DFT results

When Mg2AuAlTe4 (space group I-42m) is calculated with DD-r2SCANH, the theoretical bandgap is 2.29 eV.
When monoclinic ordered Mo0.75W0.25O3 (space group Cm) ((001) biaxial strain, ε∥ = +3%, ε⊥ = 0) is calculated with r2SCAN+rVV10, the theoretical bandgap is 2.38 eV.